Calculated properties

| crystal | system | method | remark | ⁶⁹Ga isotropic hyperfine coupling constant [MHz] | principal value of A(⁶⁹Ga) with the smallest magnitude [MHz] | ⁶⁹Ga HFC tensor principal value of intermediate magnitude [MHz] | largest-magnitude principal value of the ⁶⁹Ga hyperfine tensor [MHz] |
|---|---|---|---|---|---|---|---|
| Ga2O3 (amorphous) | Ga atom (neighbours O at 1.82, 1.86, 1.92, 1.99 and 2.21 Å; nearest metal Ga at 3.09 Å; 4.5 Å from the defect) at an O vacancy (charge +1; the missing O was bonded to 3 Ga; nearest metals Ga at 1.8 Å, Ga at 1.8 Å, Ga at 2.8 Å, Ga at 3.1 Å and Ga at 3.6 Å) | LAK on r2SCAN geometries | not checked against measurements; a learned potential made the glass; the isotropic part lacks core polarization; this form is never the stable one in HSE06 | 78.5 | 75.6 | 75.8 | 84.1 |
| InGaZnO4 (amorphous) | Ga atom (neighbours O at 1.82, 1.85, 1.86 and 1.93 Å; nearest metal Zn at 2.88 Å; 4.16 Å from the defect) at an O vacancy (charge +1; the missing O was bonded to 2 In and 1 Ga; nearest metals Ga at 1.9 Å, In at 2.1 Å, In at 3.0 Å, Ga at 3.7 Å and Ga at 3.7 Å) | r2SCAN | not checked against measurements; a learned potential made the glass; it may ionize in a larger cell; this method's Ga and In couplings were 30 to 70% too small in two measured radicals; the isotropic part lacks core polarization; this form is never the stable one in HSE06 | 161 | 156 | 157 | 170 |
| amorphous indium gallium oxide with an atomic In:Ga ratio of 1:5 | Ga atom (neighbours O at 1.78, 1.81 and 1.87 Å; nearest metal Ga at 2.80 Å; 1.93 Å from the defect) at an O vacancy (charge +1; the missing O was bonded to 3 Ga; nearest metals Ga at 1.7 Å, Ga at 1.9 Å, Ga at 2.3 Å, In at 3.5 Å and Ga at 3.7 Å) | LAK on r2SCAN geometries | not checked against measurements; a learned potential made the glass; the isotropic part lacks core polarization; this form is never the stable one in HSE06 | 551 | 497 | 504 | 653 |
| amorphous In-Ga-Zn-O (In:Ga:Zn = 1:4:1) | Ga atom (neighbours O at 1.82, 1.87 and 1.89 Å; nearest metal Ga at 2.97 Å; 1.66 Å from the defect) with the most spin in its sphere at an O vacancy (charge +1; the missing O was bonded to 3 Ga and 1 Zn; nearest metals Ga at 1.7 Å, Ga at 2.0 Å, Ga at 2.4 Å, Zn at 2.6 Å and Ga at 3.6 Å) | HSE06 on r2SCAN geometries | not checked against measurements; a learned potential made the glass; this method's Ga and In couplings were 30 to 70% too small in two measured radicals; the isotropic part lacks core polarization; this form is never the stable one in HSE06 | 1797 | 1725 | 1731 | 1934 |
| amorphous gallium zinc oxide with an atomic Ga:Zn ratio of 5:1 | Ga atom (neighbours O at 1.79, 1.83, 1.91 and 1.91 Å; nearest metal Ga at 2.99 Å; 2.95 Å from the defect) at interstitial H (charge 0; as H on metal; nearest metals Zn at 1.9 Å, Ga at 2.2 Å, Ga at 2.8 Å, Ga at 2.9 Å and Ga at 3.0 Å) | LAK on r2SCAN geometries | a learned potential made the glass; the isotropic part lacks core polarization; this form is never the stable one in HSE06 | -18.6 | -17.8 | -18.7 | -19.2 |
| amorphous In-Ga-Zn-O (In:Ga:Zn = 1:2:1) | Ga atom (neighbours O at 1.84, 1.85 and 1.91 Å; nearest metal Zn at 2.71 Å; 1.87 Å from the defect) with the most spin in its sphere at an O vacancy (charge +1; the missing O was bonded to 2 In and 1 Ga; nearest metals Ga at 1.9 Å, In at 2.2 Å, In at 2.3 Å, Zn at 2.9 Å and In at 3.7 Å) | HSE06 on r2SCAN geometries | not checked against measurements; a learned potential made the glass; this method's Ga and In couplings were 30 to 70% too small in two measured radicals; the isotropic part lacks core polarization; this form is never the stable one in HSE06 | 1621 | 1560 | 1563 | 1738 |
| amorphous In-Ga-Zn oxide (In:Ga:Zn = 1:1:2) | Ga atom (neighbours O at 1.84, 1.85, 1.85 and 1.89 Å; nearest metal Ga at 3.14 Å; 2.69 Å from the defect) at interstitial H (charge 0; as H on metal; nearest metals Zn at 1.7 Å, Zn at 2.3 Å, In at 2.7 Å, Ga at 2.7 Å and Zn at 3.0 Å) | r2SCAN | a learned potential made the glass; this method's Ga and In couplings were 30 to 70% too small in two measured radicals; the isotropic part lacks core polarization; this form is never the stable one in HSE06 | -25.7 | -25.1 | -25.8 | -26.0 |
| amorphous indium gallium oxide with an atomic In:Ga ratio of 1:2 | Ga atom (neighbours O at 1.78, 1.84 and 1.85 Å; nearest metal In at 2.88 Å; 4.68 Å from the defect) with the most spin in its sphere at an O vacancy holding one H (charge 0; as H on metal; the missing O was bonded to 1 In and 2 Ga; nearest metals Ga at 1.6 Å, Ga at 1.7 Å, In at 2.9 Å, Ga at 3.1 Å and Ga at 3.2 Å) | LAK on r2SCAN geometries | not checked against measurements; a learned potential made the glass; the isotropic part lacks core polarization; this form is never the stable one in HSE06 | 1634 | 1551 | 1552 | 1800 |
| amorphous gallium zinc oxide with an atomic Ga:Zn ratio of 2:1 | Ga atom (neighbours O at 1.82, 1.83, 1.83 and 1.85 Å; nearest metal Zn at 3.03 Å; 4.66 Å from the defect) at an O vacancy holding one H (charge 0; as H on metal; the missing O was bonded to 3 Ga; nearest metals Ga at 1.7 Å, Ga at 1.7 Å, Ga at 2.0 Å, Ga at 3.3 Å and Zn at 3.4 Å) | HSE06 on r2SCAN geometries | not checked against measurements; a learned potential made the glass; this method's Ga and In couplings were 30 to 70% too small in two measured radicals; the isotropic part lacks core polarization; this form is never the stable one in HSE06 | 37.2 | 35.2 | 35.6 | 40.7 |
| amorphous gallium zinc oxide with an atomic Ga:Zn ratio of 1:2 | Ga atom (neighbours O at 1.84, 1.85 and 1.91 Å; nearest metal Ga at 2.96 Å; 1.61 Å from the defect) with the most spin in its sphere at an O vacancy (charge +1; the missing O was bonded to 1 Ga and 3 Zn; nearest metals Ga at 1.6 Å, Zn at 2.3 Å, Zn at 2.4 Å, Zn at 2.5 Å and Ga at 3.5 Å) | LAK on r2SCAN geometries | not checked against measurements; a learned potential made the glass; the isotropic part lacks core polarization; this form is never the stable one in HSE06 | 1891 | 1816 | 1818 | 2039 |
| amorphous In-Ga-Zn-O (In:Ga:Zn = 2:1:1) | Ga atom (neighbours O at 1.81, 1.88 and 1.90 Å; nearest metal Zn at 3.14 Å; 1.75 Å from the defect) with the most spin in its sphere at an O vacancy (charge +1; the missing O was bonded to 1 In and 2 Ga; nearest metals Ga at 1.8 Å, In at 2.0 Å, Ga at 2.2 Å, Zn at 3.4 Å and In at 3.6 Å) | r2SCAN | not checked against measurements; a learned potential made the glass; this method's Ga and In couplings were 30 to 70% too small in two measured radicals; the isotropic part lacks core polarization; this form is never the stable one in HSE06 | 1706 | 1638 | 1640 | 1840 |
| amorphous gallium zinc oxide with an atomic Ga:Zn ratio of 1:1 | Ga atom (neighbours O at 1.81, 1.87 and 1.92 Å; nearest metal Zn at 2.79 Å; 2.84 Å from the defect) with the most spin in its sphere at an O vacancy holding one H (charge 0; as H on metal; the missing O was bonded to 2 Ga and 1 Zn; nearest metals Zn at 1.8 Å, Ga at 1.9 Å, Zn at 2.5 Å, Ga at 2.8 Å and Ga at 3.3 Å) | LAK on r2SCAN geometries | not checked against measurements; a learned potential made the glass; the isotropic part lacks core polarization; this form is never the stable one in HSE06 | 2760 | 2679 | 2681 | 2918 |
| amorphous In-Ga-Zn oxide (In:Ga:Zn = 3:2:1) | Ga atom (neighbours O at 1.83, 1.83, 1.86 and 1.93 Å; nearest metal In at 2.95 Å; 4.88 Å from the defect) at an O vacancy (charge +1; the missing O was bonded to 1 In, 1 Ga and 1 Zn; nearest metals In at 2.2 Å, Ga at 2.5 Å, Zn at 2.6 Å, Zn at 2.7 Å and In at 3.4 Å) | HSE06 on r2SCAN geometries | not checked against measurements; a learned potential made the glass; it may ionize in a larger cell; this method's Ga and In couplings were 30 to 70% too small in two measured radicals; the isotropic part lacks core polarization; this form is never the stable one in HSE06 | 156 | 153 | 153 | 162 |
| amorphous gallium zinc oxide with an atomic Ga:Zn ratio of 1:5 | Ga atom (neighbours O at 1.80, 1.83 and 1.89 Å; nearest metal Ga at 2.67 Å; 1.67 Å from the defect) with the most spin in its sphere at an O vacancy (charge +1; the missing O was bonded to 2 Ga and 1 Zn; nearest metals Ga at 1.4 Å, Ga at 1.7 Å, Zn at 2.6 Å, Zn at 3.1 Å and Zn at 3.2 Å) | r2SCAN | not checked against measurements; a learned potential made the glass; the structure isn't a minimum in HSE06; this method's Ga and In couplings were 30 to 70% too small in two measured radicals; the isotropic part lacks core polarization; this form is never the stable one in HSE06 | 759 | 696 | 697 | 884 |